Simulation summary

Sr2InTeS5 [Cmc21] was studied in DFT-HSE06, where its calculated E_gap equals 0.00 eV. Within r2SCAN+U, triclinic magnesium iron fluoride MgFeF4 [No. 2] is found to have a calculated E_gap of 3.20 eV. Within DFT-HSE06, MgSe4Y2 spinel is found to have a calculated E_gap of 2.17 eV. Within DFT-HSE06, nadorite (ClO2PbSb) is found to have a calculated E_gap of 2.84 eV.